{"compound": "diamond cubic elemental silicon", "space_group": "Fd-3m", "system": "Re_{i} center, charge 0, spin 1/2, about D2 symmetry, nucleus: Si with 4 Si at 2.35 to 2.36 Å, 4.5 Å from the atom with the most spin, mean of 4 alike, the higher in isotropic coupling's size of 2 such", "method": "r²SCAN on HSE06 geometries", "remark": "sensitive to the k-mesh", "net spin on the atom (in its Voronoi cell) [electrons]": 0.008}